DFT results

1. NO2Zr6 [No. 58], neutral vacant O site, periodic cell with 36 atoms: PBEsol electronic density of states near the Fermi level (within about 0.4 eV) 0.615 states/eV per atom
2. C4Ge7Si5 [No. 1], P substitutional on C (site 1 of 4), 1 out of 8: PBEsol electronic density of states near the Fermi level (within about 0.4 eV) 0.187 states/eV per atom
3. WTiMo2Se8 [Pmm2], neutral Mo vacancy (site 2 of 2), 24-atom cell: HSE06 electronic density of states near the Fermi level (within about 0.4 eV) 0.248 states/eV per atom
4. AgMoZr6 [No. 12], Pb substitutional on Mo, 1 out of 4: PBEsol electronic density of states near the Fermi level (within about 0.4 eV) 1.040 states/eV per atom
5. Y2IrPdC [P4/mmm]: HSE12s electronic density of states near the Fermi level (within about 0.4 eV) 0.342 states/eV per atom
6. AlCuNiZn [No. 99], Pb substitutional on Al, 1 out of 8: WC electronic density of states near the Fermi level (within about 0.4 eV) 0.351 states/eV per atom
7. C5Hf2Zr3 [No. 12], B substitutional on C (next to 4 Hf and 2 Zr), 1 out of 15: r²SCAN electronic density of states near the Fermi level (within about 0.4 eV) 0.164 states/eV per atom
8. Zr4N3 [I4/mmm]: HSE06 electronic density of states near the Fermi level (within about 0.4 eV) 0.388 states/eV per atom
9. Ba2MnO4 [I4/mmm], Pb substituting for Ba, 1 in 10: r²SCAN (remark: not the ground state) electronic density of states near the Fermi level (within about 0.4 eV) 0.206 states/eV per atom, DOS spin polarization near EF 44.36 %, M_tot per cell 15 Bohr magnetons, largest local spin magnetic moment μ_spin 2.627 Bohr magnetons
10. IrSiTi [No. 62], W substitutional on Ti, 1 out of 8: MVS electronic density of states near the Fermi level (within about 0.4 eV) 0.517 states/eV per atom
11. Al5NiPt2Ru2 [No. 123]: r2SCAN-L electronic density of states near the Fermi level (within about 0.4 eV) 0.395 states/eV per atom
12. Ag2Al2La [No. 139], In substitutional on Ag, x_In = 10%: r2SCAN-L electronic density of states near the Fermi level (within about 0.4 eV) 0.555 states/eV per atom
13. Hf5ZrFeAs2 [Amm2]: r²SCAN electronic density of states near the Fermi level (within about 0.4 eV) 0.755 states/eV per atom, G_VRH 79.84 GPa, modulus of elasticity (Hill average) 201.6 GPa, excess enthalpy over a mechanical mixture of P-62m Zr6FeAs2 and P-62m Hf6FeAs2 15.04 meV/atom, ν_VRH 0.263, longitudinal wave speed cL in a polycrystal 4.603 km/s
14. Zr6C4NO [C2/m]: HISS electronic density of states near the Fermi level (within about 0.4 eV) 0.199 states/eV per atom, excess enthalpy over a mechanical mixture of C2/m Zr6C5O and C2/m Zr6N5O -27.56 meV/atom
15. Ca2Ni3Pt [No. 166], Sr substitutional on Ca, 1 out of 8: PBEsol electronic density of states near the Fermi level (within about 0.4 eV) 0.756 states/eV per atom
16. hcp Co [No. 194], substitutional Al atom, 1 out of 36: LDA electronic density of states near the Fermi level (within about 0.4 eV) 1.176 states/eV per atom, DOS spin polarization near EF -31.75 %, largest local spin magnetic moment μ_spin 1.574 Bohr magnetons
17. Cr2MnTi5Zr4 [No. 38]: r²SCAN electronic density of states near the Fermi level (within about 0.4 eV) 1.330 states/eV per atom
18. AlGeNi4 [No. 26], neutral vacant Ni site (next to 3 Al, 2 Ge and 8 Ni), periodic cell with 24 atoms: r²SCAN electronic density of states near the Fermi level (within about 0.4 eV) 0.512 states/eV per atom
19. Ag5In2Sn [No. 47], neutral vacant Ag site (site 3 of 4), periodic cell with 32 atoms: HSE06 (remark: doubtful: the k-mesh, or the interpolation on it, may be too coarse) electronic density of states near the Fermi level (within about 0.4 eV) 0.286 states/eV per atom
20. GeNb2Ni2Si [No. 99], neutral He interstitial, periodic cell with 24 atoms: SCAN+rVV10 electronic density of states near the Fermi level (within about 0.4 eV) 0.607 states/eV per atom
21. Ba2Ga5SnSr3 [No. 187], neutral vacant Ga site (3-fold site), periodic cell with 33 atoms: HISS electronic density of states near the Fermi level (within about 0.4 eV) 0.192 states/eV per atom
22. Ga2In3Te5 [No. 12], Hg substitutional on Ga, 1 out of 6: PBEsol electronic density of states near the Fermi level (within about 0.4 eV) 0.379 states/eV per atom
23. CuO3Sr2 [No. 71]: vdW-DF-cx+U electronic density of states near the Fermi level (within about 0.4 eV) 0.128 states/eV per atom
24. VMo7 [P4/mmm], Fe substituting for Mo (site 2 of 4), 1 in 28: r²SCAN electronic density of states near the Fermi level (within about 0.4 eV) 0.549 states/eV per atom, DOS spin polarization near EF 6.15 %, M_tot per cell 2.911 Bohr magnetons, largest local spin magnetic moment μ_spin 2.825 Bohr magnetons
25. Nb3Se8W, 2D form: HSE12 electronic density of states near the Fermi level (within about 0.4 eV) 0.286 states/eV per atom
26. Ti5Si3N [P63/mcm], neutral Ti vacancy (17-fold site), 36-atom cell: TM electronic density of states near the Fermi level (within about 0.4 eV) 0.571 states/eV per atom
27. Hf2Nb4CN5 [P3m1], neutral N vacancy (site 4 of 5), 48-atom cell: r2SCAN+SOC electronic density of states near the Fermi level (within about 0.4 eV) 0.359 states/eV per atom
28. La2RuPt3As4 [P-4m2], neutral Pt vacancy (5-fold site), 30-atom cell: SCAN+rVV10 electronic density of states near the Fermi level (within about 0.4 eV) 0.513 states/eV per atom
29. Ag3In9Ni2Pd [No. 156], neutral vacant Ni site (next to 3 Ag and 8 In), periodic cell with 45 atoms: r2SCAN+rVV10 electronic density of states near the Fermi level (within about 0.4 eV) 0.293 states/eV per atom
30. Ir3MoTi4 [No. 139], neutral Ir antisite on the Mo site, periodic cell with 32 atoms: r²SCAN electronic density of states near the Fermi level (within about 0.4 eV) 0.810 states/eV per atom
31. CuInPd2 [No. 156], Li substitutional on Pd (next to 3 In and 9 Pd), x_Li = 25%: PBEsol electronic density of states near the Fermi level (within about 0.4 eV) 0.488 states/eV per atom
32. AgAl7La2 [No. 99], neutral vacant Al site (site 4 of 5), periodic cell with 40 atoms: vdW-DF-cx electronic density of states near the Fermi level (within about 0.4 eV) 0.357 states/eV per atom